Simulation summary

At the r2SCAN+D3(BJ) level, an atomically thin sheet of Ta₂S (space group P4/nmm) (1-layer-thick film) shows a density of states within about 0.2 eV of the Fermi level of 0.667 states/eV per atom. At the HSE06 level, La₃ZnIn₂ (101̄0) (space group P3̄m1) (14.1 Å thick) shows a density of states within about 0.2 eV of the Fermi level of 0.686 states/eV per atom. At the r2SCAN+D3(BJ)-ATM level, NbMoRuC (space group P-6m2) shows a density of states within about 0.2 eV of the Fermi level of 0.575 states/eV per atom. According to HSE06, FeRh₂Sn (space group I4/mmm) has a density of states within about 0.2 eV of the Fermi level of 0.212 states/eV per atom, a spin polarisation near the Fermi level of -4.70 % and a largest spin moment on one atom of 3.617 μB. According to HSE06, a (100) surface slab of Ta₄Co₅ (thickness ≈ 12 Å, indexed as {110} in the underlying cubic cell) has a density of states within about 0.2 eV of the Fermi level of 0.488 states/eV per atom. According to r2SCAN, NbV₄Mn₅ (space group P4/mmm) has a density of states within about 0.2 eV of the Fermi level of 0.293 states/eV per atom. According to r2SCAN, Sr₂AgGa (110) (space group P4/mmm) (8.1 Å thick) (remark: doubtful) has a density of states within about 0.2 eV of the Fermi level of 0.917 states/eV per atom. According to PBEsol, HfTi₃C₂As₂ (space group P3m1) has a density of states within about 0.2 eV of the Fermi level of 0.602 states/eV per atom, a shear modulus (Hill average) of 81.28 GPa, a Young's modulus (Hill average) of 211.8 GPa, an elastic constant C11 of 236.9 GPa, an elastic constant C12 of 151.9 GPa and an elastic constant C13 of 134.5 GPa. According to AM05, Y₂Sc₃ (110) (space group I4/mmm) (7.1 Å thick) has a density of states within about 0.2 eV of the Fermi level of 2.398 states/eV per atom. At the PBEsol level, LuPb₂ (101) (space group I4/mmm) (10.9 Å thick) (remark: doubtful) shows a density of states within about 0.2 eV of the Fermi level of 0.833 states/eV per atom. At the BLYP level, La₃In₂Ga₂ (001) (space group C2/m) (7.8 Å thick) shows a density of states within about 0.2 eV of the Fermi level of 1.055 states/eV per atom. According to r2SCAN, YbFe₄Ge₂ (100) (space group P4₂/mnm) (3.5 Å thick) (remark: 4f moments left out) has a density of states within about 0.2 eV of the Fermi level of 0.523 states/eV per atom, a spin polarisation near the Fermi level of -13.68 % and a largest spin moment on one atom of 2.822 μB. According to LDA, NiAgAl₃ (space group R3m) has a density of states within about 0.2 eV of the Fermi level of 0.453 states/eV per atom. According to HSE06, Pt₃Ag₅ (space group P4/mmm) has a density of states within about 0.2 eV of the Fermi level of 0.521 states/eV per atom. According to r2SCAN, Heusler VRu₂Ga (110) (8.4 Å thick) has a density of states within about 0.2 eV of the Fermi level of 0.607 states/eV per atom. At the r2SCAN+rVV10 level, Cu₂AsSe₂S (010) (space group Cmc2₁) (11.0 Å thick) shows a density of states within about 0.2 eV of the Fermi level of 0.552 states/eV per atom. At the PBEsol level, TiHfCN (space group P4/mmm) shows a density of states within about 0.2 eV of the Fermi level of 0.283 states/eV per atom and a mean Fermi velocity of 6.897 10⁵ m/s. According to SOGGA, WCo₂Al (110) (space group P4/mmm) (9.6 Å thick) has a density of states within about 0.2 eV of the Fermi level of 0.793 states/eV per atom. According to BEEF-vdW, Eu2PBr (space group R-3m) has a density of states within about 0.2 eV of the Fermi level of 1.789 states/eV per atom, a mean Fermi velocity of 0.473 10⁵ m/s, a spin polarisation near the Fermi level of 98.57 % and a largest spin moment on one atom of 6.619 μB. At the r2SCAN level, Y₄AgAl₃ (110) (space group P4/mmm) (10.0 Å thick) shows a density of states within about 0.2 eV of the Fermi level of 0.630 states/eV per atom. At the HSE06 level, RhCo₂Ni (space group P3m1) shows a density of states within about 0.2 eV of the Fermi level of 0.384 states/eV per atom, a spin polarisation near the Fermi level of -31.59 % and a largest spin moment on one atom of 2.163 μB. At the r2SCAN level, the (001) surface of Ti2IrRh (space group Cmcm) (4.3 Å film) shows a density of states within about 0.2 eV of the Fermi level of 0.886 states/eV per atom. According to HSE03, PtAg₃ (311) (space group Pm3̄m) (4.8 Å thick) (remark: doubtful) has a density of states within about 0.2 eV of the Fermi level of 0.262 states/eV per atom. At the HSE06 level, ScZrBi (space group P4/nmm) shows a density of states within about 0.2 eV of the Fermi level of 0.674 states/eV per atom.